Calculated properties

1. GaSc2AlB2N6 [Cm]: PET-OMAD-S (machine-learned potential) (remark: doubtful: the cell and its end members may not have kept one structure) enthalpy of mixing ΔH_mix from the Cm end members GaAl3B2N6 and GaSc3B2N6 -63.06 meV per atom